DFT-PBEsol predicts that the band of the O-H stretch of hydrogen-bonded OH bonded to Si (one mode per cell) at the reacting site before the step O-H* + O-Ru(EtCp)* → (O)2Ru* + EtCpH (earlier: Ru(EtCp)(dmpd) binds at O-H and loses dmpd as Hdmpd; dmpd = 2,4-dimethylpentadienyl) on OH-terminated amorphous SiO₂ (4.1 OH nm⁻²) (lateral cell size 1.5 nm²) (remark: one small patch, and a learned potential made the glass) has a mean length of the stretching bonds of 1.040 Å.